Calculated properties

We ran LDA on barium calcium tungstate (Ba2CaWO6) in No. 87 (-3% biaxial strain in the (110) plane) (remark: doubtful) and found that its effective mass of electrons is 0.77 m0.
When ordered Mg0.25Zn0.75O in No. 156 is calculated with vdW-DF-C09, the effective mass of electrons is 0.20 m0.
We ran r²SCAN on BaSrZr2O6 in Amm2 and found that its effective mass of electrons is 0.53 m0.
We ran mBJ on Ti2AgScO6 in No. 121 (remark: doubtful) and found that its effective mass of electrons is 1.72 m0.
We ran WC+SOC on an isolated sheet of HfSSe and found that its effective mass of electrons is 0.32 m0.
When Ga2Sc5N7 in No. 166 is calculated with WC, the effective mass of electrons is 0.37 m0.
When IGZO (InGaZnO4) in No. 160 (-2% uniaxial strain along [11-20]) is calculated with PBEsol, the effective mass of electrons is 0.19 m0. In the lab, unstrained InGaZnO4 (amorphous) shows an electron mass of 0.34 m_e.
When HfZr3O8 in Amm2 (+0.5% uniaxial strain along [100]) is calculated with PBEsol, the effective mass of electrons is 0.79 m0.
When CsCl-type TlI in Pm-3m is calculated with PBE, the effective mass of electrons is 0.28 m0.
When Li5SbO in No. 216 is calculated with PBE+D3, the effective mass of electrons is 0.13 m0.
We ran PBE on AgBiO2 in C2/c and found that its effective mass of electrons is 0.48 m0.
We ran WC on GaAl3N4 in P-43m and found that its effective mass of electrons is 0.49 m0.